DFT results

## Sr-Ni-Cd compound SrNi2Cd [Pmma]
r²SCAN results
remark: the magnetic order is undecided
net magnetic moment: 0.1 μB/atom

## lead magnesium oxide Pb2MgO5 [Cmcm]
r²SCAN results
net magnetic moment: 0.0 μB/atom

## CaCu4P3 [P4/mmm]
r²SCAN results
net magnetic moment: 0.0 μB/atom

## NaCu3Ru4O12 [Im-3]
r²SCAN results
net magnetic moment: 0.3 μB/atom

## nickel osmium antimonide NiOsSb4 [P2/m]
r²SCAN results
remark: the magnetic order is undecided
net magnetic moment: 0.0 μB/atom

## Nb-Pt compound Nb7Pt [R-3m]
r²SCAN results
net magnetic moment: 0.0 μB/atom

## strontium magnesium phosphide Sr2MgP2 [Cmc21]
r2SCAN+rVV10 results
net magnetic moment: 0.0 μB/atom

## scandium aluminum silicide Sc3AlSi2 [Cmcm]
r2SCAN+rVV10 results
net magnetic moment: 0.0 μB/atom